DD-RSH-CAM predicts that Hf$_\text{As}$ in alpha-As$_{2}$Se$_{3}$ (4e Wyckoff site, 3 Se neighbours, mean distance 2.42 Å) (remark: a charge may not be stable; unreliable, as a larger cell changes the relaxation energy greatly; this method missed its lab check on levels) has a relaxation energy (hole capture at charge 0) of 0.57 eV and a mean phonon energy (hole capture at charge 0) of 12 meV.